Simulation summary

Formula, Case, Theory, Remark, Result
"amorphous multicomponent oxide with In, Ga and Zn cations in a mole ratio of 4:1:1", "O atom (bonded to 3 In and 1 Ga; 3.37 Å from the defect) at an O vacancy (charge +2; the missing O was bonded to 3 In; nearest metals In at 2.3 Å, In at 2.4 Å, In at 2.8 Å, In at 3.6 Å and In at 3.6 Å)", r²SCAN, "not checked against measurements; a learned potential made the glass; includes a lasting rearrangement of the glass; without the cell's charged background, about 0.2 eV higher per unit of positive charge; with the core hole its sign may differ", "initial-state oxygen 1s core-electron binding energy minus its mean value in the film without defects 0.37 eV; initial-state contribution to the O 1s binding energy shift, referenced to the same atom with no defect present 0.12 eV"
α-PdCl2(110), "reaction Pd* + 2 Cl* + 2 PMe3(g) → Pd vacancy + PdCl2(PMe3)2(g) at a top Pd atom (originally bonded to 4 Cl), surface unit cell of 1.55 nm²", HSE06-D3(BJ)//r2SCAN+rVV10, not checked against measurements, overall reaction energy per atom removed 0.44 eV